Computed values

Within GGA-PBE, Ag₂PdSn (space group Pm) (under biaxial strain of -2% in the (001) plane) is found to have a computed bandgap energy of 0.0 eV. A sheet of VReS4 (-2% biaxial strain in its plane) was studied in AM05, where its computed bandgap energy equals 1.4 eV. SiSn (space group P-3m1) was studied in SCAN, where its computed bandgap energy equals 0.0 eV. B₂AlP₂As (space group P3m1) (uniaxial strain ε = +2.4% along [0001]) was studied in GGA-PBE, where its computed bandgap energy equals 0.4 eV.